HSE gives CsMg4As3 (P4/mmm) a computed widest band gap in the vicinity of the Fermi level of 1.830 eV and a computed energy gap between occupied and unoccupied states of 1.830 eV.
HSE06+D3(BJ) predicts that Cl substituting for Se (site 4 of 6) in HfZr3Se6Te2 (Cm) (1 in 24) has a computed widest band gap in the vicinity of the Fermi level of 0.331 eV and a computed energy gap between occupied and unoccupied states of 0.000 eV.
HSEsol predicts that tungsten-site manganese in BaO<sub>6</sub>W<sub>2</sub> (C2/m) (1 in every 8 substituted) has a computed widest band gap in the vicinity of the Fermi level of 1.889 eV, a computed energy gap between occupied and unoccupied states of 1.889 eV, a total spin moment per cell of 5 μ_B and a highest spin magnetic moment among all atomic sites of 4.516 μ_B.
PBEsol+U predicts that chalcopyrite copper indium telluride has a computed widest band gap in the vicinity of the Fermi level of 0.269 eV and a computed energy gap between occupied and unoccupied states of 0.269 eV. As measured, CuInTe2 (I-42d) has a band gap of 0.95 eV (chalcopyrite, 298 K).